Task: estimate the BEEF-vdW result for a substitutional lead impurity at the thallium site (PbTl) in Pd2 Se3 Tl1 (space group #164) (on 1 of 6 sublattice sites).
Answer: substitution energy E_sub 0.32 eV

Q: What does HSE give for Hf4Ti2PdSb (space group Pm)?
A: The theoretical electronic band gap is 0.00 eV.

Q: What does PBEsol+DMFT give for a sheet of nickel monoselenide (NiSe) (space group #166) (layer count 2)?
A: The maximum dynamically screened moment of a d shell in the paramagnetic state is 0.111 μB, the maximum equal-time d-shell moment is 1.074 μB and the quasiparticle mass enhancement is 1.334.

Q: What does r2SCAN+rVV10 give for V substituting for Fe (12-fold site) in Fe6Ga2N (space group P4/mmm) (1 in 24) (remark: doubtful)?
A: The electronic density of states near the Fermi level (within about 0.4 eV) is 0.557 states/eV per atom, the spin polarisation near the Fermi level is -43.30 %, the M_tot per cell is 54.14 μB and the maximum local spin moment is 2.777 μB.